DFT results

crystal	symmetry	functional	result
NbRh$_{6}$In$_{5}$	Cmmm	r2SCAN meta-GGA	average Bader charge of Nb 1.43 e; average Bader charge of Rh -0.76 e; average Bader charge of In 0.62 e
ordered Cs$_{0.5}$Rb$_{0.5}$HCl$_{2}$	I422	r²SCAN+rVV10	energy separation between the two highest valence bands 0.00 eV
Na$_{2}$S$_{2}$O$_{6}$	P$\bar{3}$1m	r²SCAN + SOC	valence-band spin-splitting energy 0.00 meV; VB spin-splitting coefficient α 0.00 eV Å; CB spin splitting 0.00 meV; k-linear conduction-band spin-splitting coefficient 0.00 eV Å
W5Pt3	Cmmm	r2SCAN meta-GGA	heat of formation -0.1 eV per atom